First-principles data

Task: estimate the DFT-r2SCAN result for Au2CaSi2 [I4/mmm].
Answer: magnetic moment 0.00 μB per atom

Task: estimate the DFT-HSE06 result for Ta3AgO8 [Ibam].
Answer: calculated bandgap energy 3.71 eV

Task: estimate the r2SCAN+rVV10 result for silver tin diselenide [R-3m].
Answer: E_f -0.36 eV per atom
Experiment gives AgSnSe2 (Fm-3m) a formation enthalpy of -145 kJ/mol (298 K, EMF).

Q: What does Boltzmann equation in the hybrid HSE06 give for nickel selenate [Cmcm] (temperature: 300)?
A: The average phonon linewidth-to-frequency ratio at 300 K from the Boltzmann transport equation with HSE06 is 1.91 % and the wave-like tunneling fraction of κ_L at 300 K from the Boltzmann transport equation with HSE06 is 3.07 %.

Task: estimate the Boltzmann equation in r2SCAN result for BeZn3Te4 [I-42m] (temperature: 300).
Answer: avg. lattice thermal conductivity (LTC) at 300 K with the r2SCAN meta-GGA 14.54 W m⁻¹ K⁻¹, lowest directional κ_L at 300 K (r2SCAN, phonon BTE) 13.65 W m⁻¹ K⁻¹, κ_L,max/κ_L,min at 300 K (r2SCAN, BTE) 1.10, mean ratio of phonon line width to phonon frequency at 300 K (DFT-BTE, r2SCAN) 0.67 % and relative coherence contribution to the lattice thermal conductivity at 300 K (BTE, r2SCAN) 0.64 %

Q: What does DFT-r2SCAN give for Ga3Y3Si [Imm2]?
A: The calculated bandgap energy is 0.00 eV.

Task: estimate the Boltzmann equation in r2SCAN result for wolframite-type ScNbO4 [P2/c].
Answer: off-diagonal share of κ_lat at 300 K with the r2SCAN meta-GGA 6.06 %, κ_L,max/κ_L,min at 300 K (r2SCAN, BTE) 1.83, lowest directional κ_L at 300 K (r2SCAN, phonon BTE) 5.69 W m⁻¹ K⁻¹, average frequency-normalised phonon broadening at 300 K at the r2SCAN level 1.9 % and BTE-calculated mean phonon thermal conductivity κ_ph at 300 K using the r²SCAN functional 8.31 W m⁻¹ K⁻¹

Q: What does r2SCAN+rVV10 give for YCu2Ge2 [I4/mmm]?
A: The E_f is -0.58 eV per atom.